Computed values

r²SCAN-D4//ωB97X-D3(BJ) gives the product complex of the gas-phase reaction Al(CH3)3 + Si(OH)3(Si(OH)3) → Al(Si(OH)3)(CH3)2 + Si(OH)3(CH3) (singlet; second reactant: a molecular model of an oxygen vacancy, which is an Si-Si bond; surface modeled: silica) (remark: not checked against measurements) an enthalpy at 298 K relative to the separated reactants of -145.5 kJ/mol.
r²SCAN-D4//ωB97X-D3(BJ) predicts that the reactant complex of the gas-phase abstraction ZrF4 + H → ZrF3 + HF (doublet) (remark: not checked against measurements) has an enthalpy at 298 K relative to the separated reactants of 0.7 kJ/mol.
PBE0-D3(BJ)//ωB97X-D3(BJ) predicts that the reactant complex of the gas-phase reaction Al(CH3CH(CH3)O)(CH3)2 + Si(OH)(OSiH3)3 → Al(OSi(OSiH3)3)(CH3CH(CH3)O)(CH3) + CH4 (singlet; second reactant: a molecular model of a lone silanol; surface modeled: silica) (remark: not checked against measurements) has an enthalpy at 298 K relative to the separated reactants of -93.7 kJ/mol.
ωB97M-V//ωB97X-D3(BJ) gives the pre-reactive complex of MoO2Cl2 and NH3 in their gas-phase addition to form MoO(NH2)(OH)Cl2 (S = 0) (remark: not checked against measurements) an enthalpy at 298 K relative to the separated reactants of -68.2 kJ/mol.
r²SCAN-D4//ωB97X-D3(BJ) predicts that an intermediate of the gas-phase ligand exchange Ga(C2H5)3 + BH3 → GaH(C2H5)2 + BH2CH2CH3 (singlet, with both the old and the new bonds) (remark: not checked against measurements) has an enthalpy at 298 K relative to the separated reactants of -133.5 kJ/mol.
r²SCAN-D4//ωB97X-D3(BJ) gives the reactant complex of the gas-phase ligand exchange Pt(CH3)3Cp + BH3 → PtH(CH3)2Cp + BH2CH3 (S = 0) (remark: not checked against measurements) an enthalpy at 298 K relative to the separated reactants of -65.3 kJ/mol.
ωB97M-V//ωB97X-D3(BJ) predicts that the product complex of the gas-phase abstraction MoO2Br2 + H → MoO2Br + HBr (doublet) (remark: not checked against measurements) has an enthalpy at 298 K relative to the separated reactants of -78.8 kJ/mol.
PBE0-D3(BJ)//ωB97X-D3(BJ) gives the reactant complex of the gas-phase ligand exchange Ni(CH2CHCH2)Cp + AlH(CH3)2 → NiHCp + Al(CH2CHCH2)(CH3)2 (singlet) (remark: not checked against measurements) an enthalpy at 298 K relative to the separated reactants of -86.2 kJ/mol.
PW6B95-D3(BJ)//ωB97X-D3(BJ) predicts that an intermediate of the gas-phase oxidative addition Rh(acac) + H2 → RhH2(acac) (triplet, with both the old and the new bonds; acac: acetylacetonate) (remark: not checked against measurements; a ground state's spin is unsure) has an enthalpy at 298 K relative to the separated reactants of -71.4 kJ/mol.
PBE0-D3(BJ)//ωB97X-D3(BJ) gives an intermediate in the gas-phase ligand-exchange reaction MoO2F2 + AlH3 → MoH(O)2F + AlH2F (total spin 0, having both the existing and the new bonds) (remark: not checked against measurements) an enthalpy at 298 K relative to the separated reactants of -126.0 kJ/mol.
PW6B95-D3(BJ)//ωB97X-D3(BJ) gives the prereaction complex for WF6(g) + Si(NH2)4(g) → W(NH2)F5(g) + SiF(NH2)3(g) (singlet; second reactant: a molecular model of an amino group; surface modeled: silicon nitride) (remark: not checked against measurements) an enthalpy at 298 K relative to the separated reactants of -54.5 kJ/mol.
PW6B95-D3(BJ)//ωB97X-D3(BJ) gives the product complex (PC) for the ligand exchange BCl3(g) + AlI3(g) → BCl2I(g) + AlClI2(g) (S = 0) (remark: not checked against measurements) an enthalpy at 298 K relative to the separated reactants of -18.8 kJ/mol.
r²SCAN-D4//ωB97X-D3(BJ) predicts that the product complex of the gas-phase reaction Si(CH3)2(N(CH3)2)2 + Si(NH2)4 → Si(CH3)2(NH2)(N(CH3)2) + Si(NH2)3(N(CH3)2) (singlet; second reactant: a molecular model of an amino group; surface modeled: silicon nitride) (remark: not checked against measurements) has an enthalpy at 298 K relative to the separated reactants of -30.6 kJ/mol.
r²SCAN-D4//ωB97X-D3(BJ) predicts that the product complex (PC) for the ligand exchange WCl6(g) + Zn(C2H5)2(g) → W(C2H5)Cl5(g) + Zn(C2H5)Cl(g) (S = 0) (remark: not checked against measurements) has an enthalpy at 298 K relative to the separated reactants of -89.2 kJ/mol.
ωB97M-V//ωB97X-D3(BJ) gives the pre-reaction complex for the gas-phase abstraction reaction InCl3 + CH3 → InCl2 + CH3Cl (S = 1/2) (remark: not checked against measurements) an enthalpy at 298 K relative to the separated reactants of -41.1 kJ/mol.
PBE0-D3(BJ)//ωB97X-D3(BJ) gives the product complex for the gas-phase abstraction reaction RuOF4 + SiH3 → RuOF3 + SiH3F (S = 1/2) (remark: not checked against measurements) an enthalpy at 298 K relative to the separated reactants of -369.6 kJ/mol.